Simulation summary

With r2SCAN+rVV10, we obtain for the band of the rock of CH3 bonded to N (the 3rd highest in wavenumber of 4 such; one mode per cell) at the reacting site after the step N-H* + SiMe2(NMe2)2 → N-SiMe2(NMe2)* + HNMe2 on β-Si₃N₄(0001) surface terminated with 6.0 NH₂ and 6.0 NH per nm² (cell area 1.5 nm²) (remark: such values missed their lab check in r2SCAN+rVV10; the product may have lower forms) a harmonic wavenumber of 1121 cm-1 and a harmonic wavenumber with D in place of H of 856 cm-1.